According to B3LYP-D4/C-PCM with no outer waters, aqueous [Hf(HPO4)(OH)3(H2O)2]⁻ (distorted octahedral, singlet, ligand bound by 1 phosphoryl O, protonated at phosphoryl O; ligand, in any protonation state: phosphate) has a bond length from Hf to the ligand's phosphoryl O of 2.109 Å, a length of the shortest Hf–OH bond of 2.013 Å, a longest Hf–O(hydroxo) distance of 2.022 Å, a shortest Hf–O(water) distance of 2.320 Å and a longest Hf–OH2 bond length of 2.334 Å.